Simulation summary

Within PET-MAD-S 1.6 (machine-learned potential), the (0 1 0) facet of orthorhombic TaNb2 (Cmmm) (t_film = 20.8 Å) is found to have a specific surface energy of 2.37 J/m2. Within r²SCAN, the (100) surface of WMnNi2 (I4/mmm) (5.3 Å film) (remark: doubtful: it includes the strain energy of another functional's geometry) is found to have a specific surface energy of 2.48 J/m2. Within HSE, the (0 1 0) facet of orthorhombic silver indium diselenide (t_film = 4.3 Å) is found to have a specific surface energy of 0.26 J/m2. Within HISS, the (11-20) facet of rhombohedral CuGaSn (R-3m) (t_film = 10.7 Å) (remark: doubtful: it includes the strain energy of another functional's geometry) is found to have a specific surface energy of 0.71 J/m2. The (1 0 0) facet of orthorhombic GaAl4PSb4 (Imm2) (t_film = 8.5 Å) was studied in r2SCAN+SOC (remark: doubtful: it includes the strain energy of another functional's geometry), where its specific surface energy equals 0.63 J/m2. The (11-20) surface of SnHgS2 (P-3m1) (9.1 Å film) was studied in rev-vdW-DF2, where its specific surface energy equals 0.50 J/m2. Within PET-MAD-S 1.6 (machine-learned potential), the (11-20) surface of Y2PtTe (R-3m) (6.1 Å film) is found to have a specific surface energy of 1.02 J/m2. The (1 0 0) facet of tetragonal BeZn3Se4 (I-42m) (t_film = 8.3 Å) was studied in PET-OMat-S+D3(BJ) (machine-learned potential), where its specific surface energy equals 1.28 J/m2. Within r2SCAN+D3(BJ), the (1 0 0) facet of tetragonal IrAl3 (P4_2/mnm) (t_film = 9.8 Å) is found to have a specific surface energy of 2.23 J/m2. The (001) surface of AlNbO4 (P2/c) (9.7 Å film) was studied in HSE, where its specific surface energy equals 1.40 J/m2. Within MACE-MPA-0 (machine-learned potential), the (0 1 0) facet of monoclinic LaCrOSe2 (C2/m) (t_film = 3.9 Å) is found to have a specific surface energy of 0.39 J/m2. The (1 1 0) facet of tetragonal Mg5AgIn4 (P4/mmm) (t_film = 6.9 Å) was studied in r²SCAN, where its specific surface energy equals 0.70 J/m2. The (1 0 0) facet of monoclinic ScZr2Au6 (C2/m) (t_film = 8.6 Å) was studied in HSE (remark: doubtful: it includes the strain energy of another functional's geometry), where its specific surface energy equals 1.82 J/m2. The (010) surface of Cd3Hg2STe4 (P1) (6.7 Å film) was studied in HSE, where its specific surface energy equals 0.22 J/m2. The (110) surface of YPtGa4 (Cmcm) (4.1 Å film) was studied in r²SCAN, where its specific surface energy equals 1.15 J/m2. Within LDA, the (1 1 0) facet of tetragonal Ca3Zn2Ga (P4/mmm) (t_film = 10.2 Å) (remark: doubtful: it includes the strain energy of another functional's geometry) is found to have a specific surface energy of 0.94 J/m2.